Ga dangling bond (backed by two As and one O) with Ge in place of the Ga near the interface of Al2O3 on Ga-terminated GaAs(001), distance into GaAs from interface 1: 0.7 Å (upper cation-terminated (001) face of GaAs, Al$_{2}$O$_{3}$ overlayer) / r2SCAN meta-GGA (remark: one site in one model; shallow levels aren't counted) / stable charge across the gap of GaAs 0.00 e